| Crystal | Symmetry | Case | Method | p-type Seebeck coefficient S (10¹⁹ cm⁻³, 600 K, CRTA) [μV K⁻¹] | Hole inertial (conductivity) effective mass at 600 K for p = 10¹⁹ cm⁻³ [mₑ] | Nv*K* for 10¹⁹ holes/cm³ at T = 600 K | p-type power factor maximised over carrier concentration at 600 K for a 10 fs scattering time [μW/(cm K²)] | Maximum p-type power factor along the best axis at 600 K (τ = 10 fs) [μW/(cm K²)] | p-type power factor anisotropy at 600 K (best-axis peak over worst-axis value at the same doping) |
|---|---|---|---|---|---|---|---|---|---|
| I1 Nb1 Te3 | C2/c | temperature: 600, bands: hse06, doping: 19 | Boltzmann transport at a constant relaxation time (r2SCAN's bands fitted to HSE06's, with spin-orbit coupling) | 406 | 0.50 | 3.6 | 24.6 | 65.1 | 81.3 |
| Au1 In1 Sn2 Te8 Zn2 | P-4 | temperature: 600, bands: hse06, doping: 19 | Boltzmann transport at a constant relaxation time (r2SCAN's bands fitted to HSE06's, with spin-orbit coupling) | 348 | 0.56 | 1.5 | 14.8 | 18.4 | 3.2 |
| Sb2 Zn1 | P41212 | temperature: 600, bands: hse06, doping: 19 | Boltzmann transport at a constant relaxation time (r2SCAN's bands fitted to HSE06's, with spin-orbit coupling) | 366 | 0.83 | 1.0 | 11.6 | 15.1 | 3.3 |
| Ga5 K1 Te8 | P2 | temperature: 600, bands: hse06, doping: 19 | Boltzmann transport at a constant relaxation time (r2SCAN's bands fitted to HSE06's, with spin-orbit coupling) | 479 | 0.95 | 3.2 | 34.7 | 52.2 | 102.7 |
| Bi1 Sb3 Te6 | R-3m | temperature: 600, bands: hse06, doping: 19 | Boltzmann transport at a constant relaxation time (r2SCAN's bands fitted to HSE06's, with spin-orbit coupling) | 201 | 0.20 | 8.7 | 39.6 | 44.9 | 1.5 |
| SrPb4Se5 | I4/m | temperature: 600, bands: hse06, doping: 19 | Boltzmann transport at a constant relaxation time (r2SCAN's bands fitted to HSE06's, with spin-orbit coupling) | 437 | 0.41 | 6.9 | 43.1 | 76.5 | 2.9 |
| As2 Cd1 Zn1 | Pca21 | temperature: 600, bands: hse06, doping: 19 | Boltzmann transport at a constant relaxation time (r2SCAN's bands fitted to HSE06's, with spin-orbit coupling) | 302 | 0.46 | 1.2 | 10.0 | 14.0 | 2.6 |
| Ge1 Sb1 Se1 | Pnna | temperature: 600, bands: hse06, doping: 19 | Boltzmann transport at a constant relaxation time (r2SCAN's bands fitted to HSE06's, with spin-orbit coupling) | 467 | 1.00 | 2.6 | 27.5 | 28.3 | 1.1 |
| As2 Ca1 Zn2 | P-3m1 | temperature: 600, bands: hse06, doping: 19 | Boltzmann transport at a constant relaxation time (r2SCAN's bands fitted to HSE06's, with spin-orbit coupling) | 303 | 0.39 | 1.6 | 13.1 | 13.4 | 1.0 |
| Au1 Sb1 Te1 | C2/c | temperature: 600, bands: hse06, doping: 19 | Boltzmann transport at a constant relaxation time (r2SCAN's bands fitted to HSE06's, with spin-orbit coupling) | 385 | 0.44 | 8.4 | 55.3 | 99.7 | 3.1 |
| S1 Se3 | P3121 | temperature: 600, bands: hse06, doping: 19 | Boltzmann transport at a constant relaxation time (r2SCAN's bands fitted to HSE06's, with spin-orbit coupling) | 470 | 0.60 | 5.8 | 42.9 | 59.2 | 1.7 |
| Bi12 Cs4 Ga4 Sn1 Zn6 | I-43m | temperature: 600, bands: hse06, doping: 19 | Boltzmann transport at a constant relaxation time (r2SCAN's bands fitted to HSE06's, with spin-orbit coupling) | 280 | 0.53 | 1.4 | 14.6 | 14.6 | 1.0 |